First-principles data

We ran DFT-r2SCAN on Tc<sub>3</sub>FeAl<sub>4</sub> (Pmma) and found that its largest atomic moment is 2.55 μB, its magnetisation is 0.00 T and its size of the spin polarisation at Fermi level is 0.00 %. We ran DFT-r2SCAN on YMn2Ge2 (I4/mmm) and found that its largest atomic moment is 3.53 μB, its magnetisation is 0.00 T, its size of the spin polarisation at Fermi level is 0.00 % and its lead of parallel spins over the best other order is -53.4 meV per magnetic atom. Experiment gives YMn2Ge2 (phase not stated) an ordered moment of 1.8 μB (for Mn, 80 K, approximate, common to the compound series, neutron diffraction). When a (10-10)-oriented HfRu<sub>3</sub>Ga<sub>2</sub> surface (P-3m1) is calculated with DFT-r2SCAN, the surface energy is 2.38 J/m2. When PdSe<sub>2</sub> (palladium diselenide) (C2/c) is calculated with DFT-HSE06, the net moment is 0.00 μB/atom. We ran r2SCAN+D4 on hexagonal Sb<sub>2</sub>Te (P-3m1) and found that its shear modulus is 22 GPa and its Young's modulus is 54 GPa. We ran DFT-r2SCAN on Pt<sub>5</sub>CdP (P4/mmm) and found that its energy of formation is -0.41 eV/atom. When CoIn<sub>3</sub> (P4<sub>2</sub>/mnm) is calculated with r2SCAN+rVV10, the elongation of the equilibrium shape is 1, the flatness of the equilibrium shape is 1.05, the share of the equilibrium shape on its main form of face is 43 %, the mean surface energy of the equilibrium shape is 1.08 J/m², the formation energy of a 5 nm particle is 0.154 eV per atom and the sphericity of the equilibrium shape is 0.95. We ran r2SCAN+rVV10 on kesterite copper magnesium tin selenide and found that its hole mass in the lightest direction is 0.89 mₑ, its hole mass in the heaviest direction is 0.89 mₑ, its distance from the holes' edge to the other spin's is 0.00 eV and its holes' distance to the next band at their edge is 0.03 eV. We ran DFT-r2SCAN on AuBe (P213) and found that its energy of formation is -0.13 eV/atom. When S<sub>i</sub> in Hf<sub>8</sub>C<sub>2</sub>O (C2/m) is calculated with DFT-r2SCAN, the binding energy of one added S atom is 2.17 eV, the volume that one added S atom takes up is 11.9 Å³ and the change of the cell's net moment with one S atom added is 0.00 μB. We ran DFT-r2SCAN on the (110) surface of LiCuIn4 (I4/mcm) (remark: on the second side of (110), C next to Cu, O to In and Li) and found that its barrier to splitting gaseous CO2 in r2SCAN is 0.225 eV, its barrier to splitting adsorbed CO2 in r2SCAN is 0.90 eV, its transition-state energy for splitting CO2 in r2SCAN is 0.22 eV and its energy of CO2's fragments side by side in r2SCAN is -0.49 eV. When Pd<sub>2</sub>AuH<sub>2</sub> (I4/mmm) is calculated with DFT-r2SCAN, the density is 12.65 g/cm³, the energy above competing phases is 5 meV/atom, the cohesive energy is 3.35 eV/atom and the states at Fermi level is 0.18 per eV per atom. We ran r2SCAN+rVV10 on CdSbAs (P3m1) and found that its net moment is 0.00 μB/atom. When Cu2ZnSnTe2Se2 (C2) (carriers: holes) is calculated with HSE06 with spin-orbit coupling where it matters, at 300 K, the density-of-states mass of the holes in HSE06 is 0.34 mₑ. We ran DFT-r2SCAN on Ba<sub>4</sub>Dy<sub>2</sub>Cu<sub>6</sub>NiO<sub>15</sub> (Amm2) and found that its energy of formation is -2.00 eV/atom. When Zr<sub>2</sub>Ni<sub>3</sub>As<sub>3</sub> (Pnma) is calculated with DFT-r2SCAN, the net moment is 0.00 μB/atom.